Within MACE-MPA-0 (machine-learned potential), ordered Al<sub>0.25</sub>Ga<sub>0.75</sub>P (Amm2) is found to have a cell volume per atom of 21.8 Å^3/atom.
Ga<sub>2</sub>AlP<sub>2</sub>As (P-3m1) was studied in PET-OMAD-S (machine-learned potential), where its cell volume per atom equals 17.0 Å^3/atom.